DFT results

formula & method & remark & result \\
\hline
lone W adatom on the Zr-alloyed Ta(110) surface, with Zr in 25% of top-layer sites & transition-state theory on RPBE with r2SCAN+rVV10's prefactor & not checked against measurements; the added element's arrangement is assumed; the prefactor is assumed, and may be tenfold off & rate per path of exchange with a surface atom (25 °C) 5.7e-26 s⁻¹; rate per path of exchange with a surface atom (100 °C) 2.2e-18 s⁻¹; rate per path of exchange with a surface atom (250 °C) 9.6e-10 s⁻¹; rate per path of exchange with a surface atom (400 °C) 6e-05 s⁻¹ \\
a single Ti adatom on Cu(110) under 3% of biaxial compression & transition-state theory on PBEsol with r2SCAN+rVV10's prefactor & not checked against measurements; the adatom is metastable, as it's lower once it enters or rearranges the surface; the prefactor is assumed, and may be tenfold off & rate per path of exchange with a surface atom (25 °C) 1.2e+11 s⁻¹ \\
one Ta adatom on strained Au(111) (ε$_{xx}$ = ε$_{yy}$ = +1.5%) & transition-state theory on RPBE & not checked against measurements; the adatom is metastable, as it's lower once it enters or rearranges the surface; the prefactor is assumed, and may be tenfold off; only a scale, as the barrier is under 3 kT & rate per path of exchange with a surface atom (25 °C) 2.9e+12 s⁻¹; rate per path of exchange with a surface atom (100 °C) 4.2e+12 s⁻¹; rate per path of exchange with a surface atom (250 °C) 7e+12 s⁻¹; rate per path of exchange with a surface atom (400 °C) 9.9e+12 s⁻¹ \\